crystal  space group  method  remark  highest optical phonon frequency at Γ [cm^-1]
RhRuHfMg  F-43m, #216  GGA-PBEsol  without LO-TO splitting  308